When F4FeMn3Se4 [P3m1] is calculated with rev-vdW-DF2 (remark: doubtful: the cell and its end members may not have kept one structure), the energy of mixing from MnSeF and FeSeF in the P3m1 structure is 10.34 meV/atom.